Calculated properties

PBEsol+D3(BJ) predicts that the (010) surface of BaZnO2 (Pna21) (3.7 Å film) (remark: doubtful: it includes the strain energy of another functional's geometry) has a surface energy per unit area of 0.9 J m⁻².
r2SCAN+D3(BJ) gives Rb on the Ba site ($\mathrm{Rb_{Ba}}$) (5-fold site) in Ba$_5$Al$_6$ (P$\bar{6}$m2, No. 187) (1-in-15 replacement) a substitution energy of 1.1 eV.